Simulation summary

transition-state theory on optB88-vdW//r2SCAN+rVV10 (no better than guessing on published processes) run on bare TiN(100) versus amorphous SiO2 with 4.1 OH per nm², initial uptake of bis(cyclopentadienyl)dihydridomolybdenum after the inhibitor (dimethylamino)trimethylsilane (100 Pa; a layer with a one-molecule gap in each cell wherever it stays), precursor pressure at the surface 10 Pa (remark: r2SCAN+rVV10 missed its lab check on sticking probabilities; first steps on ideal surfaces, not a film's selectivity; one patch of a glass that a learned potential made; the slab has a lower form; this approach missed its lab check on selectivity; uptake on SiO2 is rough; uptake on TiN(100) may be too high) finished: decimal log of the ratio of uptake rates on TiN(100) and on SiO2 at 150 °C = 21.8, decimal log of the ratio of uptake rates on TiN(100) and on SiO2 at 250 °C = 18.5